- F-43m AlSb with [Se_Sb] = 1.1×10²¹ cm⁻³ (6.25% of Sb sites), ordered array of neutral impurities with -43m local symmetry, at the pure host's r2SCAN+rVV10 lattice parameters: r2SCAN (remark: not checked against measurements) average Se nearest-neighbor distance 2.606 Å, off-site displacement of the selenium atom 0.00 Å, mean nearest-neighbour distance at the substitution site in the pristine host 2.667 Å